Calculated properties

| Crystal | Space group | Theory | Average in-plane electron effective mass [m_e] |
|---|---|---|---|
| Zn2P2S6 | C2/m, monoclinic | r2SCAN+rVV10 | 0.27 |
| InGeS3 | R-3, rhombohedral | r2SCAN+rVV10 | 0.19 |
| NbS2Br2 | P-1, triclinic | r2SCAN+D4 | 1.05 |
| InAlS3 | Cmc2_1, orthorhombic | r2SCAN+rVV10 | 0.39 |
| 1T-Sc2CCl2 | P-3m1 | r2SCAN+rVV10 | 0.44 |